1. PdZrP in P-62m: vdW-DF2 volume 17.6 Å3/atom
2. BiCdRbBr3Cl3 in P1: HSE06 hybrid DFT average electron effective mass 0.98 m_0
3. CsMg4P2As in P4/mmm: LAK directionally averaged hole effective mass (harmonic mean) 1.373 m_0
4. CsH2N in Cm: DFT-LDA (remark: without LO-TO splitting) maximum zone-center phonon frequency (no LO-TO splitting) 3413 cm⁻¹
5. Ni3Ir2Co4 in C2/m: PET-OMat-S (machine-learned potential) volume 11.7 Å3/atom
6. PdBaO3 in P63/mmc: MACE-MPA-0 (machine-learned potential) (remark: without LO-TO splitting) maximum zone-center phonon frequency (no LO-TO splitting) 545 cm⁻¹
7. Sn3S4Se2 in C2/m: HSE06+D3(BJ) formation energy from the elements -0.56 eV atom⁻¹
8. AlGa5N4As2 in P3m1: HSE12+SOC volume 15.0 Å3/atom
9. Mg2NCl in P63/mmc: PET-OMat-S (machine-learned potential) κl,avg (300 K) 8.440 W m-1 K-1, phonon thermal conductivity perpendicular to the c-axis at 300 K 10.34 W m-1 K-1, lattice thermal conductivity parallel to c (300 K) 4.646 W m-1 K-1, mean phonon thermal conductivity κph at 300 K, excluding phonon-isotope scattering 8.839 W m-1 K-1
10. In2RuFeSc2 in Amm2, +1.2% strain applied along the [100] axis: MACE-MPA-0 (machine-learned potential) (remark: without LO-TO splitting) maximum zone-center phonon frequency (no LO-TO splitting) 238 cm⁻¹
11. NiFe2Re in P4/mmm, at a pressure of 2.5 GPa: DFT (PBEsol) (remark: doubtful: it relaxed to a cell whose proportions differ from the given one's by over 8%; without LO-TO splitting) maximum zone-center phonon frequency (no LO-TO splitting) 265 cm⁻¹
12. Ga3P2As in I-4m2, -3% biaxial strain in (001), no Poisson relaxation: SCAN computed direct gap Eg,dir 1.805 eV
13. ZnSrC2O6 in R-3, +0.75% (10-10) biaxial strain: DFT (PBEsol) (remark: without LO-TO splitting) maximum zone-center phonon frequency (no LO-TO splitting) 1402 cm⁻¹
14. HgRb2GeSe4 in I-4: PET-OMAD-S (machine-learned potential) (remark: doubtful: the cell is unstable against strain in DFT) elastic tensor component C11 41.17 GPa, elastic tensor component C12 25.39 GPa, elastic tensor component C13 14.53 GPa, elastic tensor component C33 20.39 GPa, elastic tensor component C44 6.84 GPa
15. TeO3 in R-3c, +3% strain applied along the [0001] axis: GLLB-SC computed direct gap Eg,dir 2.820 eV
16. Au2KPSe4 in I222: SevenNet-l3i5 (machine-learned potential) volume 29.6 Å3/atom